DFT results

Task: estimate the HSE result for Au3Cd in I4/mmm.
Answer: computed Eg 0.0 eV

Task: estimate the PET-OMat-S (machine-learned potential) result for Cd5Ir6Al in Immm.
Answer: lowest Γ-point phonon frequency excluding acoustic modes (imaginary reported as negative) 29.76 cm-1

Task: estimate the HSEsol result for Pd5PbGe in P4/mmm.
Answer: c33 243.2 GPa, c44 70.72 GPa, polycrystalline Poisson's ratio ν (Hill average) 0.336, aggregate compressional wave velocity VP 4.583 km s⁻¹, transverse acoustic velocity vT in polycrystalline form 2.280 km s⁻¹ and Debye temperature from elastic constants 302.4 K

Task: estimate the GGA-PBEsol result for InGa2Al3As6 in P3m1 (ε_[11-20] = -1.6%, uniaxial).
Answer: atomic volume 24 Å³ per atom

Task: estimate the r²SCAN result for Ca2Pd3AgGa4 in P-4m2 (-1% biaxial strain in the (001) plane).
Answer: ε⊥ (normal to the (001) plane) 1.304 %

Q: What does r²SCAN give for TaPt6Ga in Amm2?
A: The E_form is -0.6 eV atom⁻¹.

Q: What does evGW0@r2SCAN give for C2H5N3O3 in Cc?
A: The computed Eg is 6.6 eV.

Task: estimate the GFN1-xTB (tight binding) result for GaAl4P4As in R3m.
Answer: atomic volume 22 Å³ per atom